Simulation summary

vdW-DF3-opt1 predicts that trigonal ZrSnPt₃Se₁₀ (P3m1) (under 6 GPa pressure) has a N(E) within ~0.4 eV of EF of 0.221 states/eV per atom.
r2SCAN+SOC predicts that orthorhombic V₃Cr₂W₇ (Immm) (+2.4% (100) biaxial strain) has a N(E) within ~0.4 eV of EF of 0.516 states/eV per atom.